Q: What does PBE give for orthorhombic ordered Sn$_{0.5}$Si$_{0.5}$O$_2$ (C222$_1$) (ε_[100] = +1.6%, uniaxial)?
A: The energy relative to the unstrained structure is 0.156 meV atom⁻¹ and the longitudinal stress in uniaxial tension (+) or compression (−) is 0.357 GPa.